Hf2V2CN3 (space group Pmm2) | hybrid DFT (HSE06) | magnetic moment 0.50 Bohr magnetons per atom
alpha-oxygen (O), at 1.5 GPa | sX-LDA | magnetic moment 1.00 Bohr magnetons per atom
paramontroseite vanadium dioxide, -2.4% biaxial strain in the (010) plane | DFT (PBEsol) | magnetic moment 0.33 Bohr magnetons per atom
CaFeOS (space group #4), +2.4% biaxial strain in the (100) plane | DFT (r2SCAN) | magnetic moment 0.00 Bohr magnetons per atom
Sc2MnNbO7 (space group Cm) | AM05+U | magnetic moment 0.36 Bohr magnetons per atom
Fe2Pt3Mn (space group #12) | hybrid DFT (HSE06) (remark: not the ground state) | magnetic moment 2.03 Bohr magnetons per atom
PdFeOTe (space group P4/nmm), at 1.5 GPa | DFT (r2SCAN) (remark: doubtful: it relaxed to a cell whose proportions differ from the given one's by over 8%) | magnetic moment 1.07 Bohr magnetons per atom
CoRh2Au (space group #119) | DFT (r2SCAN) | magnetic moment 1.04 Bohr magnetons per atom
TiWS2Te2 (space group #187), -1% uniaxial strain along [11-20] | rVV10 (remark: doubtful: the cells may be in different spin or electronic states, so their differences needn't come from the stated change) | magnetic moment 0.04 Bohr magnetons per atom
FeMnNi (space group #107) | DFT (LDA) (remark: doubtful) | magnetic moment 0.19 Bohr magnetons per atom
Ba2SrMn2O8 (space group #166) | TASK | magnetic moment 0.31 Bohr magnetons per atom
BaCoPtP2 (space group #119), on the lattice of BaCoNiP2 | r2SCAN+rVV10 | magnetic moment 0.21 Bohr magnetons per atom
Sc3CoIn2 (space group #123), +1.2% biaxial strain in the (110) plane | DFT (r2SCAN) | magnetic moment 0.10 Bohr magnetons per atom
RuAlO4 (space group #14) | hybrid DFT (HSE06) | magnetic moment 0.17 Bohr magnetons per atom
Co3CuAl2 (space group P4mm), -1.5% biaxial strain in the (001) plane | DFT (LDA) | magnetic moment 0.37 Bohr magnetons per atom
Cu2Sb-type manganese aluminum germanide | TM | magnetic moment 0.70 Bohr magnetons per atom; vs lab value: saturation moment per atom = 0.567 μB (Cu2Sb type)
Cs2NiO2 (space group #139) | BEEF-vdW | magnetic moment 0.40 Bohr magnetons per atom
ordered MnS0.75Te0.25 (space group #8) | PBEsol+SOC (remark: not the ground state) | magnetic moment 2.47 Bohr magnetons per atom
LaFeF6 (space group #225), -1.6% biaxial strain in the (110) plane | DFT (PBEsol) | magnetic moment 0.62 Bohr magnetons per atom
Tl2MnCl5Br (space group I4mm), on the lattice of Cs2MnCl5Br | r2SCAN0 | magnetic moment 0.33 Bohr magnetons per atom
NiSnF6 (space group R-3), -1% uniaxial strain along [0001] | DD-r2SCANH | magnetic moment 0.25 Bohr magnetons per atom
cesium sodium iron chloride double perovskite (space group #225) | DFT (PBEsol) | magnetic moment 0.50 Bohr magnetons per atom
VTe2 (vanadium ditelluride) (space group #164), +1.2% shear strain between [1-100] and [0001] | HSE06+D3(BJ) | magnetic moment 0.48 Bohr magnetons per atom
MnCrB2 (space group #38), on the lattice of WCrB2 | DFT (PBEsol) | magnetic moment 0.59 Bohr magnetons per atom
NbCr2Si (space group Ama2), on the lattice of Ta2NbSi | HISS | magnetic moment 1.33 Bohr magnetons per atom
MnCoPtAl (space group F-43m) | PBEsol+SOC | magnetic moment 1.24 Bohr magnetons per atom
LaMnSbO6 (space group #149), -1% biaxial strain in the (10-10) plane | DFT (r2SCAN) | magnetic moment 0.33 Bohr magnetons per atom
wolframite-type nickel tungstate, +3% biaxial strain in the (100) plane | DFT (PBEsol) (remark: not the ground state) | magnetic moment 0.33 Bohr magnetons per atom
L12 MnPt3 (space group #221) | optB86b-vdW | magnetic moment 1.05 Bohr magnetons per atom; vs lab value: saturation moment per atom = 1.03 μB (Cu3Au type, 77 K)
FrMnBr2Cl (space group Cmcm) | vdW-DF-cx+U+SOC (remark: not the ground state) | magnetic moment 1.00 Bohr magnetons per atom
NiFBr (space group #11) | DFT (LDA) | magnetic moment 0.67 Bohr magnetons per atom
perovskite-type SmRh3B | PBEsol+SOC | magnetic moment 0.94 Bohr magnetons per atom